PBEsol+DMFT at 600 K with a fixed double counting gives AlB2-type manganese diboride (double counting: fixed, bands: pbesol, kelvin: 600) a relative DMFT spectral weight of the magnetic ions at the poorer gap edge (taken as 0 for no gap or a gap set by a wide band) of 0.00 %.

r²SCAN+rVV10 predicts that tetragonal Ga2Co(101) surface (P4/mmm, no. 123) (spin-paired calculation) has a specific surface energy of 1.8 J/m².

HSE06 predicts that hexagonal InFeO3 has a calculated VBM–CBM gap of 3.1 eV.

r²SCAN+U gives tetragonal gadolinium cuprate (I4/mmm, no. 139) a volumetric mass density of 8.20 g/cc and an energy relative to competing phases of 8 meV/atom.

r²SCAN+D4 predicts that cubic RhSbTe (P213, no. 198) has a B_0 of 118 GPa.

PBEsol+DMFT at 600 K with a fixed double counting, paramagnetic predicts that orthorhombic Co3Mn2Si (Cmmm, no. 65) has a paramagnetic DMFT band gap of 0.0 eV, a max. local √⟨m_z²⟩ (DMFT) of 3.66 μ_B and a long-time local moment from DMFT of 3.48 μ_B.

r2SCAN gives orthorhombic ZrCa2O4 (Pbam, no. 55) an average volume per atom of 13 Å3/atom.

r2SCAN gives trigonal lithium hexafluoroiridate(IV) (P-31m, no. 162) a B_0 of 67 GPa.

r2SCAN predicts that Th3TlC2 (P63/mmc) has an enthalpy of formation of -0.4 eV/atom.

r2SCAN predicts that spinel zinc rhodium oxide has an enthalpy of formation of -1.1 eV/atom.

r2SCAN predicts that rhombohedral CuCo8Zr3 (R-3m, no. 166) (remark: the magnetic order is undecided) has a largest site-resolved magnetic moment of 1.62 μ_B, a magnetization of 0.00 T, a Fermi-level spin polarization magnitude of 0.00 % and an energy by which FM order is favored over the best competing order of -1 meV per magnetic atom.

r2SCAN gives tetragonal Sn2BeZnN4 (I-4, no. 82) an enthalpy of formation of -0.2 eV/atom.